DFT results

Formula & Symmetry & Case & Theory & Remark & Result \\
\hline
Ga₂InAsSb₂ & P3m1 & neutral antisite As on the Ga sublattice (next to 4 Sb), 24-site supercell & r2SCAN & - & density of states within about 0.4 eV of the Fermi level 0.139 states/eV per atom \\
AgMg₇Si₄ & Cm & far configuration & WC & - & density of states within about 0.4 eV of the Fermi level 0.276 states/eV per atom \\
SnY₄SiS₂ & I4̄m2 & - & HISS & - & density of states within about 0.4 eV of the Fermi level 0.132 states/eV per atom; shear modulus (Hill average) 51.54 GPa; Young's modulus (Hill average) 125.6 GPa; highest zone-centre vibration of the computed cell 294.5 cm⁻¹; Poisson's ratio (Hill average) 0.218; longitudinal speed of sound in a polycrystal 5.466 km/s \\
AuCuInSn3 & P3m1 & As substituting for Sn (site 4 of 6), 1 in 18 & HSE06 & - & density of states within about 0.4 eV of the Fermi level 0.341 states/eV per atom \\
A15 Nb3Pt & Pm-3n & - & AM05 & - & density of states within about 0.4 eV of the Fermi level 1.116 states/eV per atom \\
ReU₃O₁₂ & Im3̄m & - & PBEsol+U & doubtful & density of states within about 0.4 eV of the Fermi level 0.316 states/eV per atom; spin polarisation near the Fermi level 47.10 % \\
SnAg₂Sb & P2₁/m & neutral interstitial H, 32-site supercell & r2SCAN+SOC & - & density of states within about 0.4 eV of the Fermi level 0.344 states/eV per atom \\
Ag₂RhMg₃ & P3̄m1 & neutral antisite Mg on the Rh sublattice, 48-site supercell & HSE03 & - & density of states within about 0.4 eV of the Fermi level 0.290 states/eV per atom \\